Calculated properties

tetragonal SrMg2CoGa (P4/mmm) was studied in r²SCAN with spin–orbit coupling, where its magnetocrystalline anisotropy energy per unit volume equals -0.18 MJ/m³ and its magneto-crystalline anisotropy energy E_MCA equals -0.13 meV per magnetic atom.

tetragonal CuMnSe2 (P-42m) was studied in r²SCAN with spin–orbit coupling, where its magnetocrystalline anisotropy energy per unit volume equals 0.59 MJ/m³, its magneto-crystalline anisotropy energy E_MCA equals 0.33 meV per magnetic atom, its magnetic anisotropy field HK equals 2.9 T, its dimensionless magnetic hardness (κ) equals 1.66 and its theoretical limit of the magnetic energy product (BH)_max equals 54 kJ/m³.

NiAs-type FeN (P63/mmc) was studied in r²SCAN with spin–orbit coupling, where its magnetocrystalline anisotropy energy per unit volume equals -1.52 MJ/m³ and its magneto-crystalline anisotropy energy E_MCA equals -0.16 meV per magnetic atom.

rhombohedral Cs2KVF6 (R-3m) was studied in r²SCAN with spin–orbit coupling, where its magnetocrystalline anisotropy energy per unit volume equals -0.12 MJ/m³ and its magneto-crystalline anisotropy energy E_MCA equals -0.14 meV per magnetic atom.

tetragonal Cr2Fe5SiB2 (P4/mbm) was studied in r²SCAN with spin–orbit coupling, where its magnetocrystalline anisotropy energy per unit volume equals 0.035 MJ/m³ and its magneto-crystalline anisotropy energy E_MCA equals 0.0037 meV per magnetic atom.

hexagonal Sc3MnAl3Ge2 (P-62m) was studied in r²SCAN with spin–orbit coupling, where its magnetocrystalline anisotropy energy per unit volume equals -0.031 MJ/m³ and its magneto-crystalline anisotropy energy E_MCA equals -0.031 meV per magnetic atom.

Within r²SCAN with spin–orbit coupling, hexagonal MgFe2 (P63/mmc) is found to have a magnetocrystalline anisotropy energy per unit volume of 0.011 MJ/m³ and a magneto-crystalline anisotropy energy E_MCA of 0.0015 meV per magnetic atom.

tetragonal HfRhPt6 (P4/mmm) was studied in r²SCAN with spin–orbit coupling, where its magnetocrystalline anisotropy energy per unit volume equals 1.24 MJ/m³ and its magneto-crystalline anisotropy energy E_MCA equals 0.96 meV per magnetic atom.